Calculated properties

r2SCAN meta-GGA predicts that La₂CuAl₇ (P4mm, tetragonal) has an EFG Vzz (Cu) of 0.39 ×10²¹ V/m², a Cu-site field-gradient asymmetry parameter of 0.00, a magnitude of e²qQ/h at the Cu site of 2.10 MHz and a highest nuclear quadrupole resonance frequency of copper of 1.05 MHz. r²SCAN+rVV10 predicts that KGdAuSe₃ (Cmcm, orthorhombic) has an EFG Vzz (K) of 0.06 ×10²¹ V/m², a K-site field-gradient asymmetry parameter of 0.79, a magnitude of e²qQ/h at the K site of 0.083 MHz, a highest nuclear quadrupole resonance frequency of potassium of 0.045 MHz, an EFG Vzz (Gd) of 5.70 ×10²¹ V/m² and a Gd-site field-gradient asymmetry parameter of 0.43. r2SCAN meta-GGA gives LaCeCu₂Ge₂ (P3̄m1, trigonal) an EFG Vzz (La) of -3.33 ×10²¹ V/m², a La-site field-gradient asymmetry parameter of 0.00, a magnitude of e²qQ/h at the La site of 16.6 MHz, a highest nuclear quadrupole resonance frequency of lanthanum of 3.55 MHz, an EFG Vzz (Cu) of 8.52 ×10²¹ V/m² and a Cu-site field-gradient asymmetry parameter of 0.00. r2SCAN meta-GGA gives ScIr3B4 (P63/m) an EFG Vzz (Sc) of -0.03 ×10²¹ V/m². r2SCAN meta-GGA predicts that YHf4Zn5 (P4/mmm) has an EFG Vzz (Y) of -5.66 ×10²¹ V/m² and an Y-site field-gradient asymmetry parameter of 0.00. r2SCAN meta-GGA predicts that Ag₂MnTi₂S₆ (P3̄1m, trigonal) has an EFG Vzz (Ti) of -0.43 ×10²¹ V/m², a Ti-site field-gradient asymmetry parameter of 0.09, a magnitude of e²qQ/h at the Ti site of 2.55 MHz, a highest nuclear quadrupole resonance frequency of titanium of 0.547 MHz, an EFG Vzz (S) of -2.92 ×10²¹ V/m² and a S-site field-gradient asymmetry parameter of 0.61. r2SCAN meta-GGA gives CrMn3Rh12 (P4/mmm) an EFG Vzz (Cr) of -0.59 ×10²¹ V/m², a Cr-site field-gradient asymmetry parameter of 0.00, a magnitude of e²qQ/h at the Cr site of 2.15 MHz and a highest nuclear quadrupole resonance frequency of chromium of 1.07 MHz. r²SCAN+rVV10 gives FrGeAt3 (R3m) an EFG Vzz (At) of 108 ×10²¹ V/m² and an At-site field-gradient asymmetry parameter of 0.04. r2SCAN meta-GGA predicts that orthorhombic Y₂Mo₃O₁₂ (Pbcn, orthorhombic) has an EFG Vzz (Y) of 1.81 ×10²¹ V/m² and an Y-site field-gradient asymmetry parameter of 0.32. r²SCAN+rVV10 predicts that AgBSe₂ (P1̄, triclinic) has an EFG Vzz (Ag) of 7.96 ×10²¹ V/m², an Ag-site field-gradient asymmetry parameter of 0.54, an EFG Vzz (B) of 1.94 ×10²¹ V/m², a B-site field-gradient asymmetry parameter of 0.30, a magnitude of e²qQ/h at the B site of 1.91 MHz and a highest nuclear quadrupole resonance frequency of boron of 0.968 MHz. r2SCAN meta-GGA gives ZnGa₆Sn (P1̄, triclinic) an EFG Vzz (Zn) of -5.42 ×10²¹ V/m², a Zn-site field-gradient asymmetry parameter of 0.16, a magnitude of e²qQ/h at the Zn site of 16.0 MHz, a highest nuclear quadrupole resonance frequency of zinc of 4.77 MHz, an EFG Vzz (Sn) of -12.4 ×10²¹ V/m² and a Sn-site field-gradient asymmetry parameter of 0.03. r2SCAN meta-GGA gives NaCuHfSe₂S (Cmcm, orthorhombic) an EFG Vzz (Se) of 6.68 ×10²¹ V/m², a Se-site field-gradient asymmetry parameter of 0.27, an EFG Vzz (S) of 1.43 ×10²¹ V/m², a S-site field-gradient asymmetry parameter of 0.89, a magnitude of e²qQ/h at the S site of 2.41 MHz and a highest nuclear quadrupole resonance frequency of sulfur of 1.35 MHz. r²SCAN+rVV10 predicts that KPbRhCl₆ (P3̄1c, trigonal) has an EFG Vzz (Rh) of 0.69 ×10²¹ V/m², a Rh-site field-gradient asymmetry parameter of 0.00, an EFG Vzz (Cl) of 17.0 ×10²¹ V/m², a Cl-site field-gradient asymmetry parameter of 0.49, a magnitude of e²qQ/h at the Cl site of 33.6 MHz and a highest nuclear quadrupole resonance frequency of chlorine of 17.5 MHz. r2SCAN meta-GGA predicts that Y₂ZnAl₂ (Immm, orthorhombic) has an EFG Vzz (Al) of -1.66 ×10²¹ V/m², an Al-site field-gradient asymmetry parameter of 0.50, a magnitude of e²qQ/h at the Al site of 5.87 MHz and a highest nuclear quadrupole resonance frequency of aluminum of 1.69 MHz. r²SCAN+rVV10 predicts that CsRb2InSb2 (Ibam) has an EFG Vzz (Sb) of -25.0 ×10²¹ V/m², a Sb-site field-gradient asymmetry parameter of 0.28, a magnitude of e²qQ/h at the Sb site of 328 MHz and a highest nuclear quadrupole resonance frequency of antimony of 96.9 MHz. r2SCAN meta-GGA predicts that GdCoSi (P4/nmm, tetragonal) has an EFG Vzz (Gd) of 1.93 ×10²¹ V/m², a Gd-site field-gradient asymmetry parameter of 0.00, a magnitude of e²qQ/h at the Gd site of 59.2 MHz, a highest nuclear quadrupole resonance frequency of gadolinium of 29.6 MHz, an EFG Vzz (Co) of -5.06 ×10²¹ V/m² and a Co-site field-gradient asymmetry parameter of 0.00. r²SCAN+rVV10 predicts that Cs2Pb2USe6 (C2/m) has an EFG Vzz (U) of 6.40 ×10²¹ V/m² and a U-site field-gradient asymmetry parameter of 0.38. r²SCAN+rVV10 predicts that SnS (I4/m) has an EFG Vzz (Sn) of -15.8 ×10²¹ V/m², a Sn-site field-gradient asymmetry parameter of 0.68, an EFG Vzz (S) of -5.74 ×10²¹ V/m², a S-site field-gradient asymmetry parameter of 0.24, a magnitude of e²qQ/h at the S site of 9.63 MHz and a highest nuclear quadrupole resonance frequency of sulfur of 4.86 MHz. r2SCAN meta-GGA predicts that Sr₄CuAg₃ (Pmm2, orthorhombic) has an EFG Vzz (Cu) of -2.77 ×10²¹ V/m², a Cu-site field-gradient asymmetry parameter of 0.88, a magnitude of e²qQ/h at the Cu site of 14.7 MHz and a highest nuclear quadrupole resonance frequency of copper of 8.26 MHz. r2SCAN meta-GGA gives ordered Ba₀.₅Sr₀.₅GaSi (P6₃/mmc, hexagonal) an EFG Vzz (Si) of -1.59 ×10²¹ V/m² and a Si-site field-gradient asymmetry parameter of 0.00. r2SCAN meta-GGA gives La₉In₄C (I4/m, tetragonal) an EFG Vzz (In) of 4.25 ×10²¹ V/m², an In-site field-gradient asymmetry parameter of 0.48, a magnitude of e²qQ/h at the In site of 79.4 MHz, a highest nuclear quadrupole resonance frequency of indium of 13.0 MHz, an EFG Vzz (C) of 0.64 ×10²¹ V/m² and a C-site field-gradient asymmetry parameter of 0.00. r2SCAN meta-GGA predicts that Mg₄Ag₅Sn (P4/mmm, tetragonal) has an EFG Vzz (Sn) of -6.23 ×10²¹ V/m² and a Sn-site field-gradient asymmetry parameter of 0.00. r2SCAN meta-GGA gives La2ZrZn (P4mm) an EFG Vzz (Zr) of 7.86 ×10²¹ V/m², a Zr-site field-gradient asymmetry parameter of 0.00, a magnitude of e²qQ/h at the Zr site of 33.5 MHz, a highest nuclear quadrupole resonance frequency of zirconium of 10.0 MHz, an EFG Vzz (Zn) of -0.96 ×10²¹ V/m² and a Zn-site field-gradient asymmetry parameter of 0.00. r2SCAN meta-GGA gives Y₃ScC₂Te₂ (P3m1, trigonal) an EFG Vzz (Sc) of 0.47 ×10²¹ V/m², a Sc-site field-gradient asymmetry parameter of 0.00, a magnitude of e²qQ/h at the Sc site of 2.51 MHz and a highest nuclear quadrupole resonance frequency of scandium of 0.539 MHz.